Simulation summary

C on As's site in Sr2MgAs2 (Cmc21) (site 4a at 0 0.17 0.73) was studied in r2SCAN+rVV10 with HSE06 band edges, where its zero phonon line (electron capture at charge 0) equals 1.09 eV, its relaxation energy (electron capture at charge 0) equals 0.39 eV, its mean phonon energy (electron capture at charge 0) equals 22 meV, its lower bound on the Huang Rhys factor (electron capture at charge 0) equals 17.6, its classical barrier to nonradiative capture (electron capture at charge 0) equals 0.31 eV and its emission peak if radiative (electron capture at charge 0) equals 0.70 eV.

The point defect Ce_Lu in orthorhombic lutetium molybdate was studied in r2SCAN with HSE06 band edges, where its zero phonon line (hole capture at charge 0) equals 3.18 eV, its relaxation energy (hole capture at charge 0) equals 1.03 eV, its mean phonon energy (hole capture at charge 0) equals 85 meV, its lower bound on the Huang Rhys factor (hole capture at charge 0) equals 12.1, its classical barrier to nonradiative capture (hole capture at charge 0) equals 1.11 eV and its emission peak if radiative (hole capture at charge 0) equals 2.14 eV.

Within r2SCAN with HSE06 band edges, the point defect Nb_Ti in Cs3LiTi7O16 (P1, No. 1) (position 1a, x/a = 0.28, y/b = 0.4, z/c = 0.37) is found to have a zero phonon line (hole capture at charge 0) of 3.80 eV, a relaxation energy (hole capture at charge 0) of 0.92 eV, a mean phonon energy (hole capture at charge 0) of 77 meV, a lower bound on the Huang Rhys factor (hole capture at charge 0) of 12.0, a classical barrier to nonradiative capture (hole capture at charge 0) of 2.26 eV and an emission peak if radiative (hole capture at charge 0) of 2.88 eV.

Within r2SCAN with HSE06 band edges, Se vacancy in Zn5SeS4 (I-4m2) is found to have a zero phonon line (hole capture at charge +1) of 1.81 eV, a relaxation energy (hole capture at charge +1) of 1.14 eV, a mean phonon energy (hole capture at charge +1) of 16 meV, a lower bound on the Huang Rhys factor (hole capture at charge +1) of 69.4, a classical barrier to nonradiative capture (hole capture at charge +1) of 0.10 eV and an emission peak if radiative (hole capture at charge +1) of 0.67 eV.